Formula	Case	Theory	Wiberg bond index of the Al–O bond to the leaving group	IAO net charge q(Al) of the central atom [e]	q_IAO(leaving O) [e]
second intermediate in the aqueous cleavage of the Al-O bond of AlF2(H2O)-OAl(OH)2(H2O) (a cluster model of Al2O3) by H2O2 (keeping its O-O bond)	3 further explicit waters, etchant at 1 mol/L, a path on which the metal first binds the new group; at this point: with the bond whole and a new group other than water on the metal	ωB97M-V/SMD//B3LYP-D4	0.41	1.56	-0.89